formula  system  theory  remark  core-level Nb 3d binding-energy shift (relative to Nb on Sn's site at charge +1) [eV]
tetragonal rutile stannic oxide  Al-on-Sn substitution neighboring a Nb-on-Sn substitution (AlSn–NbSn), charge 0, atom: Nb with 6 O at 1.93 to 2.08 Å, part of the defect  HSE06 ΔSCF on r²SCAN geometries  such values missed their lab check, which had only other elements  -0.48